First-principles data

When layered hexagonal Al₀.₇₅Sc₀.₂₅N kept flat, O substituting on 6.25% of the anion sites, with vacancies on 2.08% of the cation sites compensating (clamped to the wurtzite phase's (0001) plane at 0% biaxial strain, one quasi-random Al35Sc12N45O3 cell) is calculated with HSE06 on r²SCAN+rVV10 geometries (remark: not checked against measurements), the ΔE_v (E_v minus that of the wurtzite film, anion-referenced) is 1.16 eV and the conduction band minimum relative to that of the wurtzite film, aligned at the anions is -0.39 eV.
We ran HSE06 on r²SCAN+rVV10 geometries on layered hexagonal AlN alloyed with Zn and Ti (16.7% and 16.7% of the cation sublattice, respectively), flat layers imposed (clamped to the wurtzite phase's (0001) plane at -1% biaxial strain, one quasi-random Al32Zn8Ti8N48 cell) (remark: not checked against measurements) and found that its ΔE_v (E_v minus that of the wurtzite film, anion-referenced) is 0.59 eV and its conduction band minimum relative to that of the wurtzite film, aligned at the anions is -0.19 eV.